Mg<sub>8</sub>Ge<sub>8</sub>As<sub>12</sub>P<sub>3</sub>N (C2, no. 5); r2SCAN; hole effective mass in the heaviest direction 1.21 m₀; splitting between the top two valence bands at the VBM 0.18 eV; smallest energy separation to the next band among states near the valence band maximum 0.10 eV; energy separation between the VBM and the opposite-spin valence band edge 0.00 eV
magnesium metagermanate ilmenite; r2SCAN; hole effective mass in the heaviest direction 4.85 m₀; splitting between the top two valence bands at the VBM 0.12 eV; smallest energy separation to the next band among states near the valence band maximum 0.01 eV; energy separation between the VBM and the opposite-spin valence band edge 0.00 eV
kyanite (Al<sub>2</sub>SiO<sub>5</sub>); r2SCAN; hole effective mass in the heaviest direction 4.89 m₀; splitting between the top two valence bands at the VBM 0.39 eV; smallest energy separation to the next band among states near the valence band maximum 0.03 eV; energy separation between the VBM and the opposite-spin valence band edge 0.00 eV
Sr2NiMoO6 (I4/m); r2SCAN+U+rVV10 (remark: or more); hole effective mass in the heaviest direction 50 m₀
ordered Ge<sub>0.5</sub>Si<sub>0.5</sub>S<sub>2</sub> (I222, no. 23); a calculation of effective masses (r2SCAN on HSE06's structure, without spin-orbit coupling) (remark: or more); hole effective mass in the heaviest direction 50 m₀
TbH<sub>2</sub>Br (R-3m, no. 166); r2SCAN (remark: or more); hole effective mass in the heaviest direction 50 m₀
Cd<sub>2</sub>ZnSe<sub>3</sub> (Cc, no. 9); r2SCAN+rVV10; hole effective mass in the heaviest direction 0.82 m₀; splitting between the top two valence bands at the VBM 0.01 eV; smallest energy separation to the next band among states near the valence band maximum 0.00 eV; energy separation between the VBM and the opposite-spin valence band edge 0.00 eV
Zn2Al2O5 (R3m); r2SCAN (remark: or more); hole effective mass in the heaviest direction 50 m₀
Rb<sub>2</sub>HgCl<sub>2</sub>F<sub>2</sub> (I4/mmm, no. 139); r2SCAN (remark: or more); hole effective mass in the heaviest direction 50 m₀
InAl<sub>2</sub>N<sub>3</sub> (Cmc2<sub>1</sub>, no. 36); r2SCAN; hole effective mass in the heaviest direction 2.93 m₀; splitting between the top two valence bands at the VBM 0.06 eV; smallest energy separation to the next band among states near the valence band maximum 0.00 eV; energy separation between the VBM and the opposite-spin valence band edge 0.00 eV
BiCu<sub>16</sub>In<sub>8</sub>Al<sub>7</sub>Se<sub>16</sub>S<sub>16</sub> (P1, no. 1); r2SCAN; hole effective mass in the heaviest direction 3.55 m₀; splitting between the top two valence bands at the VBM 0.22 eV; smallest energy separation to the next band among states near the valence band maximum 0.00 eV; energy separation between the VBM and the opposite-spin valence band edge 0.00 eV
AlGeO<sub>3</sub> (P-31m, no. 162); r2SCAN+rVV10; hole effective mass in the heaviest direction 1.90 m₀; splitting between the top two valence bands at the VBM 0.81 eV; smallest energy separation to the next band among states near the valence band maximum 0.71 eV; energy separation between the VBM and the opposite-spin valence band edge 0.00 eV